Relaxed structures from a DFT study of Rh(CH2CHCH2)(CO)2 adsorbed on Si-terminated MnP-type RhSi(011) (axes b < a < c) precovered with 12.6 Si per nm²

They can include metastable forms and reference structures, such as a clean host or a free molecule. Learned potentials proposed many of the starting structures, and made any amorphous part.

A slab (C5H5O2Rh49Si68), relaxed in rev-vdW-DF2 with the first 48 atoms held:
129
Lattice="13.2151 0 0 -5.5688 11.9845 0 0 0 27.5" pbc="T T F"
Si 12.645 1.027 6
Si 5.431 1.414 6
Si 7.949 4.023 6
Si 0.735 4.41 6
Si 3.253 7.019 6
Si 9.255 7.406 6
Si -1.443 10.016 6
Si 4.559 10.403 6
Rh 10.353 0.718 6.726
Rh 1.421 2.201 6.726
Rh 5.657 3.714 6.726
Rh 9.94 5.197 6.726
Rh 0.961 6.71 6.726
Rh 5.244 8.194 6.726
Rh -3.735 9.707 6.726
Rh 0.548 11.19 6.726
Rh 3.475 0.243 6.992
Rh 7.711 1.756 6.992
Rh -1.221 3.239 6.992
Rh 3.015 4.752 6.992
Rh 7.298 6.235 6.992
Rh -1.681 7.748 6.992
Rh 2.602 9.231 6.992
Rh 6.838 10.744 6.992
Si 3.701 2.543 7.718
Si 9.702 2.93 7.718
Si -0.995 5.539 7.718
Si 5.006 5.926 7.718
Si 7.524 8.535 7.718
Si 0.31 8.922 7.718
Si 2.828 11.531 7.718
Si -4.386 11.918 7.718
Si 0.161 2.173 8.795
Si 6.162 2.559 8.795
Si 8.68 5.169 8.795
Si 1.466 5.556 8.795
Si 3.984 8.165 8.795
Si -3.23 8.552 8.795
Si -0.712 11.161 8.795
Si 5.289 11.548 8.795
Rh 6.848 0.35 9.521
Rh 11.084 1.863 9.521
Rh 2.152 3.346 9.521
Rh 6.388 4.859 9.521
Rh -2.544 6.343 9.521
Rh 1.692 7.856 9.521
Rh 5.975 9.339 9.521
Rh -3.004 10.852 9.521
Rh 4.213 1.404 9.791
Rh 8.45 2.924 9.819
Rh -0.463 4.415 9.774
Rh 3.761 5.913 9.818
Rh 8.055 7.403 9.788
Rh -0.952 8.9 9.796
Rh 3.341 10.39 9.76
Rh 7.585 11.922 9.754
Si 9.096 0.701 10.546
Si 1.933 1.083 10.523
Si 4.437 3.693 10.542
Si 10.44 4.098 10.456
Si -0.273 6.703 10.545
Si 5.805 7.051 10.487
Si 8.252 9.713 10.468
Si 1.067 10.067 10.467
Si 4.744 9.394 11.542
Si 5.613 0.393 11.583
Si 11.608 0.761 11.552
Si 0.972 3.408 11.608
Si 9.417 6.376 11.621
Si 2.226 6.749 11.57
Si -2.484 9.739 11.606
Si 6.931 3.801 11.663
Rh -1.368 3.058 12.18
Rh 6.778 10.613 12.246
Rh 2.478 9.086 12.32
Rh 3.315 0.099 12.379
Rh 7.62 1.546 12.406
Rh 7.145 6.111 12.426
Rh -1.786 7.511 12.444
Rh 2.926 4.583 12.485
Rh 4.485 7.069 12.515
Rh 8.738 8.552 12.532
Rh -0.234 10.041 12.45
Rh 0.673 1.141 12.63
Rh 4.981 2.584 12.63
Rh 9.203 4.049 12.582
Rh 4.103 11.543 12.644
Rh 0.298 5.561 12.676
Si -2.024 5.243 13.157
Si 1.7 11.284 13.24
Si 5.216 4.851 13.349
Si 0.562 7.921 13.313
Si 6.387 8.396 13.258
Si -4.154 10.854 13.271
Si 10.035 1.812 13.443
Si 2.648 2.35 13.353
Si -0.812 2.179 14.348
Si 3.047 7.737 14.415
Si 5.592 10.386 14.404
Si 6.448 1.434 14.549
Si 1.954 5.529 14.521
Si 3.243 10.081 14.733
Si -1.967 11.281 14.662
Si 7.337 11.894 14.769
Si 8.974 4.917 14.88
Si 7.596 6.831 14.861
Si -2.002 7.781 14.898
Si 8.469 2.628 14.959
Si -0.272 4.388 14.959
Si 5.195 6.536 14.981
Si 9.05 8.655 15.004
Si -0.353 9.569 14.994
Si 4.101 1.567 15.073
Si -2.141 5.598 15.835
Si 1.365 11.18 15.789
Si -4.035 10.825 15.865
Rh 1.329 4.834 16.727
H 0.012 7.36 16.749
C 1.224 2.977 17.19
O 1.149 1.875 17.528
C 0.421 6.734 17.545
C 2.995 5.251 17.587
C -1.774 5.383 17.703
H 11.176 4.345 17.964
O 3.993 5.457 18.13
C -0.336 5.683 18.084
H 1.196 7.209 18.147
H -2.455 6.038 18.279
H -0.055 5.313 19.075

A slab (C5H5O2Rh49Si68), relaxed in rev-vdW-DF2 with the first 48 atoms held:
129
Lattice="13.2151 0 0 -5.5688 11.9845 0 0 0 27.5" pbc="T T F"
Si 12.645 1.027 6
Si 5.431 1.414 6
Si 7.949 4.023 6
Si 0.735 4.41 6
Si 3.253 7.019 6
Si 9.255 7.406 6
Si -1.443 10.016 6
Si 4.559 10.403 6
Rh 10.353 0.718 6.726
Rh 1.421 2.201 6.726
Rh 5.657 3.714 6.726
Rh 9.94 5.197 6.726
Rh 0.961 6.71 6.726
Rh 5.244 8.194 6.726
Rh -3.735 9.707 6.726
Rh 0.548 11.19 6.726
Rh 3.475 0.243 6.992
Rh 7.711 1.756 6.992
Rh -1.221 3.239 6.992
Rh 3.015 4.752 6.992
Rh 7.298 6.235 6.992
Rh -1.681 7.748 6.992
Rh 2.602 9.231 6.992
Rh 6.838 10.744 6.992
Si 3.701 2.543 7.718
Si 9.702 2.93 7.718
Si -0.995 5.539 7.718
Si 5.006 5.926 7.718
Si 7.524 8.535 7.718
Si 0.31 8.922 7.718
Si 2.828 11.531 7.718
Si -4.386 11.918 7.718
Si 0.161 2.173 8.795
Si 6.162 2.559 8.795
Si 8.68 5.169 8.795
Si 1.466 5.556 8.795
Si 3.984 8.165 8.795
Si -3.23 8.552 8.795
Si -0.712 11.161 8.795
Si 5.289 11.548 8.795
Rh 6.848 0.35 9.521
Rh 11.084 1.863 9.521
Rh 2.152 3.346 9.521
Rh 6.388 4.859 9.521
Rh -2.544 6.343 9.521
Rh 1.692 7.856 9.521
Rh 5.975 9.339 9.521
Rh -3.004 10.852 9.521
Rh 4.205 1.396 9.797
Rh 8.455 2.919 9.807
Rh -0.465 4.409 9.783
Rh 3.76 5.906 9.832
Rh 8.051 7.411 9.76
Rh -0.947 8.919 9.791
Rh 3.347 10.387 9.779
Rh 7.588 11.927 9.756
Si 9.11 0.705 10.546
Si 1.931 1.066 10.549
Si 4.444 3.68 10.537
Si 10.463 4.077 10.484
Si -0.289 6.728 10.479
Si 5.766 7.075 10.511
Si 8.261 9.707 10.47
Si 1.074 10.072 10.473
Si 5.614 0.405 11.582
Si 11.633 0.808 11.576
Si 0.967 3.374 11.596
Si 6.925 3.766 11.639
Si 9.453 6.367 11.597
Si 2.266 6.754 11.576
Si 4.752 9.393 11.556
Si -2.473 9.759 11.606
Rh 7.147 6.077 12.232
Rh 6.8 10.621 12.232
Rh -1.319 3.103 12.338
Rh 3.327 0.09 12.423
Rh 7.629 1.562 12.406
Rh -1.771 7.556 12.426
Rh 2.473 9.061 12.354
Rh 9.197 4.03 12.531
Rh 2.933 4.57 12.466
Rh 0.281 5.574 12.496
Rh -0.212 10.045 12.468
Rh 8.721 8.53 12.574
Rh 4.103 11.541 12.644
Rh 0.693 1.133 12.68
Rh 4.977 2.584 12.652
Rh 4.511 7.119 12.72
Si 1.699 11.316 13.232
Si -2.067 5.321 13.259
Si 0.532 7.89 13.257
Si 6.392 8.453 13.306
Si -4.13 10.838 13.27
Si 9.996 1.81 13.43
Si 2.645 2.36 13.399
Si 5.27 4.872 13.364
Si 1.735 5.25 14.422
Si 5.609 10.428 14.406
Si 6.429 1.5 14.539
Si -0.934 2.022 14.45
Si 7.875 6.798 14.531
Si 2.966 7.853 14.48
Si 3.271 10.191 14.729
Si -1.98 11.332 14.729
Si -0.356 4.226 14.764
Si 9.134 4.869 14.835
Si 7.406 11.82 14.793
Si -1.81 7.763 14.915
Si 8.474 2.622 15.007
Si 5.598 6.524 14.958
Si -3.967 8.639 14.986
Si -0.333 9.689 15.021
Si 4.098 1.61 15.127
Si 1.383 11.282 15.747
Si -2.028 5.547 15.825
Si -3.994 10.785 15.927
H 4.076 4.517 16.073
Rh 2.085 6.628 16.359
C 5.22 6.939 16.786
H 5.116 8.033 16.889
C 3.627 4.973 16.96
H 6.17 6.675 17.297
C 4.086 6.195 17.427
C 2.013 8.231 17.412
C 0.811 5.7 17.505
H 3.079 4.29 17.609
O 2.02 9.146 18.114
O 0.254 5.167 18.362
H 3.868 6.459 18.467

A slab (C5H5O2Rh49Si68), relaxed in rev-vdW-DF2 with the first 48 atoms held:
129
Lattice="13.2151 0 0 -5.5688 11.9845 0 0 0 27.5" pbc="T T F"
Si 12.645 1.027 6
Si 5.431 1.414 6
Si 7.949 4.023 6
Si 0.735 4.41 6
Si 3.253 7.019 6
Si 9.255 7.406 6
Si -1.443 10.016 6
Si 4.559 10.403 6
Rh 10.353 0.718 6.726
Rh 1.421 2.201 6.726
Rh 5.657 3.714 6.726
Rh 9.94 5.197 6.726
Rh 0.961 6.71 6.726
Rh 5.244 8.194 6.726
Rh -3.735 9.707 6.726
Rh 0.548 11.19 6.726
Rh 3.475 0.243 6.992
Rh 7.711 1.756 6.992
Rh -1.221 3.239 6.992
Rh 3.015 4.752 6.992
Rh 7.298 6.235 6.992
Rh -1.681 7.748 6.992
Rh 2.602 9.231 6.992
Rh 6.838 10.744 6.992
Si 3.701 2.543 7.718
Si 9.702 2.93 7.718
Si -0.995 5.539 7.718
Si 5.006 5.926 7.718
Si 7.524 8.535 7.718
Si 0.31 8.922 7.718
Si 2.828 11.531 7.718
Si -4.386 11.918 7.718
Si 0.161 2.173 8.795
Si 6.162 2.559 8.795
Si 8.68 5.169 8.795
Si 1.466 5.556 8.795
Si 3.984 8.165 8.795
Si -3.23 8.552 8.795
Si -0.712 11.161 8.795
Si 5.289 11.548 8.795
Rh 6.848 0.35 9.521
Rh 11.084 1.863 9.521
Rh 2.152 3.346 9.521
Rh 6.388 4.859 9.521
Rh -2.544 6.343 9.521
Rh 1.692 7.856 9.521
Rh 5.975 9.339 9.521
Rh -3.004 10.852 9.521
Rh 4.205 1.396 9.797
Rh 8.455 2.919 9.807
Rh -0.465 4.409 9.783
Rh 3.76 5.906 9.832
Rh 8.051 7.411 9.76
Rh -0.947 8.919 9.791
Rh 3.347 10.388 9.778
Rh 7.588 11.927 9.755
Si 9.11 0.705 10.546
Si 1.931 1.067 10.549
Si 4.444 3.68 10.537
Si 10.463 4.077 10.484
Si -0.289 6.728 10.479
Si 5.766 7.074 10.511
Si 8.262 9.707 10.469
Si 1.074 10.072 10.472
Si 5.615 0.406 11.582
Si 11.633 0.808 11.576
Si 0.967 3.374 11.596
Si 6.925 3.766 11.639
Si 9.453 6.367 11.597
Si 2.266 6.754 11.576
Si 4.751 9.392 11.556
Si -2.473 9.759 11.606
Rh 7.147 6.077 12.233
Rh 6.8 10.621 12.231
Rh -1.319 3.102 12.338
Rh 3.328 0.09 12.423
Rh 7.629 1.562 12.406
Rh -1.771 7.555 12.425
Rh 2.473 9.061 12.353
Rh 9.198 4.03 12.53
Rh 2.933 4.571 12.47
Rh 0.28 5.575 12.495
Rh -0.211 10.044 12.467
Rh 4.977 2.584 12.65
Rh 8.72 8.53 12.575
Rh 4.103 11.541 12.645
Rh 0.693 1.133 12.68
Rh 4.512 7.118 12.721
Si 1.698 11.315 13.231
Si -2.066 5.321 13.26
Si 0.532 7.89 13.258
Si 6.392 8.454 13.305
Si -4.13 10.839 13.27
Si 9.997 1.81 13.43
Si 2.645 2.36 13.399
Si 5.272 4.87 13.363
Si -0.932 2.022 14.45
Si 1.731 5.256 14.423
Si 5.61 10.429 14.405
Si 6.428 1.5 14.539
Si 7.875 6.801 14.534
Si 2.969 7.855 14.478
Si 3.272 10.193 14.727
Si -1.979 11.33 14.728
Si -0.356 4.227 14.77
Si 9.132 4.87 14.833
Si 7.407 11.821 14.795
Si -1.81 7.763 14.915
Si 8.474 2.623 15.006
Si 5.598 6.521 14.957
Si -3.967 8.64 14.986
Si -0.332 9.688 15.021
Si 4.097 1.608 15.126
Si 1.384 11.282 15.746
Si -2.031 5.547 15.826
Si -3.994 10.785 15.928
H 4.053 4.521 16.037
Rh 2.081 6.64 16.358
C 5.215 6.921 16.788
C 3.604 4.965 16.929
H 5.113 8.014 16.901
H 6.16 6.649 17.3
C 4.075 6.176 17.416
C 2.04 8.245 17.407
C 0.793 5.742 17.515
H 3.053 4.275 17.568
O 2.072 9.161 18.107
O 0.225 5.239 18.384
H 3.862 6.423 18.462

A slab (C5H5O2Rh49Si68), relaxed in rev-vdW-DF2 with the first 48 atoms held:
129
Lattice="13.2151 0 0 -5.5688 11.9845 0 0 0 27.5" pbc="T T F"
Si 12.645 1.027 6
Si 5.431 1.414 6
Si 7.949 4.023 6
Si 0.735 4.41 6
Si 3.253 7.019 6
Si 9.255 7.406 6
Si -1.443 10.016 6
Si 4.559 10.403 6
Rh 10.353 0.718 6.726
Rh 1.421 2.201 6.726
Rh 5.657 3.714 6.726
Rh 9.94 5.197 6.726
Rh 0.961 6.71 6.726
Rh 5.244 8.194 6.726
Rh -3.735 9.707 6.726
Rh 0.548 11.19 6.726
Rh 3.475 0.243 6.992
Rh 7.711 1.756 6.992
Rh -1.221 3.239 6.992
Rh 3.015 4.752 6.992
Rh 7.298 6.235 6.992
Rh -1.681 7.748 6.992
Rh 2.602 9.231 6.992
Rh 6.838 10.744 6.992
Si 3.701 2.543 7.718
Si 9.702 2.93 7.718
Si -0.995 5.539 7.718
Si 5.006 5.926 7.718
Si 7.524 8.535 7.718
Si 0.31 8.922 7.718
Si 2.828 11.531 7.718
Si -4.386 11.918 7.718
Si 0.161 2.173 8.795
Si 6.162 2.559 8.795
Si 8.68 5.169 8.795
Si 1.466 5.556 8.795
Si 3.984 8.165 8.795
Si -3.23 8.552 8.795
Si -0.712 11.161 8.795
Si 5.289 11.548 8.795
Rh 6.848 0.35 9.521
Rh 11.084 1.863 9.521
Rh 2.152 3.346 9.521
Rh 6.388 4.859 9.521
Rh -2.544 6.343 9.521
Rh 1.692 7.856 9.521
Rh 5.975 9.339 9.521
Rh -3.004 10.852 9.521
Rh 4.236 1.4 9.785
Rh 8.437 2.914 9.843
Rh -0.479 4.41 9.796
Rh 3.766 5.932 9.793
Rh 8.051 7.392 9.776
Rh -0.95 8.918 9.797
Rh 3.334 10.388 9.784
Rh 7.593 11.934 9.765
Si 1.985 1.068 10.446
Si 4.443 3.711 10.485
Si 10.445 4.085 10.477
Si -0.284 6.716 10.544
Si 5.814 7.04 10.499
Si 8.262 9.704 10.455
Si 1.058 10.072 10.504
Si 9.055 0.703 10.58
Si 4.714 9.343 11.541
Si 5.653 0.408 11.624
Si 11.585 0.751 11.558
Si 0.911 3.42 11.563
Si 9.412 6.36 11.611
Si 2.213 6.779 11.568
Si 6.907 3.759 11.688
Si -2.511 9.785 11.652
Rh 6.732 10.562 12.19
Rh -1.399 3.051 12.329
Rh 2.898 4.587 12.323
Rh 3.307 0.124 12.449
Rh 0.639 1.123 12.43
Rh -1.793 7.539 12.39
Rh 2.469 9.064 12.394
Rh 9.18 4.043 12.532
Rh 7.147 6.086 12.454
Rh 4.49 7.039 12.524
Rh 8.725 8.531 12.509
Rh -0.231 10.083 12.511
Rh 7.612 1.544 12.591
Rh 4.899 2.564 12.572
Rh 4.1 11.519 12.643
Rh 0.254 5.56 12.69
Si 2.538 2.399 13.252
Si 5.181 4.8 13.322
Si -2.118 5.33 13.3
Si 0.516 7.919 13.31
Si 6.399 8.38 13.261
Si -4.284 10.899 13.252
Si 1.729 11.233 13.334
Si 10.004 1.807 13.365
Si -0.523 1.968 14.323
Si 2.01 5.488 14.359
Si 5.686 10.522 14.374
Si 3.153 7.622 14.497
Si 4.564 1.296 14.616
Si -1.859 11.108 14.639
Si 3.381 9.947 14.724
Si -0.411 4.267 14.803
Si 8.902 4.865 14.806
Si 7.523 6.768 14.914
Si -2.065 7.665 14.861
Si 6.846 1.096 14.972
Si 5.17 6.38 15.04
Si 8.995 8.572 14.989
Si 8.67 2.558 15.103
C 2.523 2.796 15.148
Si -0.292 9.355 15.081
Si 12.644 0.014 15.681
Si -4.05 10.786 15.67
O 3.531 2.221 15.766
Si -2.252 5.475 15.829
Si 1.559 10.872 15.925
Rh 1.483 4.184 16.207
C 1.116 5.783 17.197
C 12.282 0.591 17.493
H 11.333 1.151 17.496
O 1.05 6.789 17.758
C 0.211 1.413 17.962
H -0.704 3.341 18.045
H 1.143 0.867 18.15
H 6.601 11.667 18.108
C 0.21 2.752 18.151
H 1.068 3.235 18.63

A slab (Rh48Si68), relaxed in rev-vdW-DF2 with the first 48 atoms held:
116
Lattice="13.2151 0 0 -5.5688 11.9845 0 0 0 27.5" pbc="T T F"
Si 12.645 1.027 6
Si 5.431 1.414 6
Si 7.949 4.023 6
Si 0.735 4.41 6
Si 3.253 7.019 6
Si 9.255 7.406 6
Si -1.443 10.016 6
Si 4.559 10.403 6
Rh 10.353 0.718 6.726
Rh 1.421 2.201 6.726
Rh 5.657 3.714 6.726
Rh 9.94 5.197 6.726
Rh 0.961 6.71 6.726
Rh 5.244 8.194 6.726
Rh -3.735 9.707 6.726
Rh 0.548 11.19 6.726
Rh 3.475 0.243 6.992
Rh 7.711 1.756 6.992
Rh -1.221 3.239 6.992
Rh 3.015 4.752 6.992
Rh 7.298 6.235 6.992
Rh -1.681 7.748 6.992
Rh 2.602 9.231 6.992
Rh 6.838 10.744 6.992
Si 3.701 2.543 7.718
Si 9.702 2.93 7.718
Si -0.995 5.539 7.718
Si 5.006 5.926 7.718
Si 7.524 8.535 7.718
Si 0.31 8.922 7.718
Si 2.828 11.531 7.718
Si -4.386 11.918 7.718
Si 0.161 2.173 8.795
Si 6.162 2.559 8.795
Si 8.68 5.169 8.795
Si 1.466 5.556 8.795
Si 3.984 8.165 8.795
Si -3.23 8.552 8.795
Si -0.712 11.161 8.795
Si 5.289 11.548 8.795
Rh 6.848 0.35 9.521
Rh 11.084 1.863 9.521
Rh 2.152 3.346 9.521
Rh 6.388 4.859 9.521
Rh -2.544 6.343 9.521
Rh 1.692 7.856 9.521
Rh 5.975 9.339 9.521
Rh -3.004 10.852 9.521
Rh 4.214 1.4 9.785
Rh 8.452 2.929 9.815
Rh -0.474 4.404 9.803
Rh 3.762 5.916 9.815
Rh 8.056 7.4 9.79
Rh -0.949 8.911 9.787
Rh 3.343 10.389 9.768
Rh 7.59 11.932 9.762
Si 9.101 0.705 10.537
Si 1.94 1.082 10.517
Si 4.447 3.689 10.527
Si 10.451 4.091 10.488
Si -0.29 6.717 10.517
Si 5.805 7.052 10.502
Si 8.249 9.716 10.465
Si 1.072 10.065 10.477
Si 4.745 9.381 11.547
Si 5.617 0.39 11.58
Si 11.617 0.797 11.571
Si 0.942 3.387 11.599
Si 9.44 6.373 11.632
Si 2.236 6.763 11.571
Si -2.487 9.749 11.605
Si 6.936 3.808 11.664
Rh 6.766 10.614 12.234
Rh 3.319 0.098 12.381
Rh 7.623 1.555 12.406
Rh -1.371 3.055 12.372
Rh 2.915 4.551 12.425
Rh 7.153 6.116 12.444
Rh -1.779 7.544 12.408
Rh 2.484 9.084 12.352
Rh 4.483 7.059 12.545
Rh 8.732 8.556 12.527
Rh -0.23 10.053 12.456
Rh 0.681 1.125 12.636
Rh 4.981 2.582 12.615
Rh 9.202 4.064 12.556
Rh 0.272 5.564 12.593
Rh 4.099 11.542 12.635
Si 1.702 11.286 13.245
Si 2.659 2.341 13.348
Si 5.212 4.841 13.338
Si -2.057 5.328 13.336
Si 0.553 7.919 13.301
Si 6.392 8.398 13.261
Si -4.159 10.845 13.282
Si 9.972 1.824 13.368
Si -0.546 2.213 14.417
Si 1.909 5.497 14.401
Si 5.59 10.413 14.388
Si 6.469 1.438 14.547
Si 3.061 7.698 14.467
Si -1.936 11.241 14.639
Si 3.244 10.061 14.73
Si 7.359 11.889 14.833
Si 9.019 4.879 14.86
Si 7.604 6.778 14.873
Si -2.003 7.741 14.874
Si 8.519 2.583 15.019
Si -0.206 4.49 14.951
Si 5.188 6.467 15.024
Si 9.045 8.613 14.998
Si -0.337 9.512 15.013
Si 4.115 1.535 15.056
Si 1.372 11.164 15.783
Si -2.128 5.579 15.895
Si -3.996 10.783 15.873
